{"formula": "scandium orthoaluminate", "sg": "R32, rhombohedral", "case": "R3 atomic arrangement with 43% mixed pairs", "observed": "ScAlO3 (perovskite, Pnma): density 4.28 g/cm³", "xc": "PBEsol", "density [g cm⁻³]": 3.965, "average nearest-neighbor distance [angstrom]": 1.956}